DFT results

Within DFT (r2SCAN), a Ga atom (with a share of the trapped electrons; neighbours O at 1.86, 1.87 and 1.91 Å; nearest metal In at 2.64 Å; 2.85 Å from the defect) at interstitial H (charge -1; as a hydroxyl; nearest metals Zn at 2.7 Å, In at 2.8 Å, Ga at 2.8 Å, In at 3.0 Å and Zn at 3.1 Å) in InGaZnO4 (amorphous, low density, 5.24 g/cm³) (remark: not checked against measurements; a learned potential made the glass; metals trap two of the electrons, and in HSE06 such forms are almost never as stable as charge +1; includes a lasting rearrangement of the glass; without the cell's charged background, about 0.2 eV higher per unit of positive charge; with the core hole its sign may differ) is found to have an initial-state Ga 1s binding-energy shift (relative to its element's mean in the defect-free film) of -0.03 eV and an initial-state Ga 1s binding-energy shift (relative to the same atom without the defect) of 0.00 eV.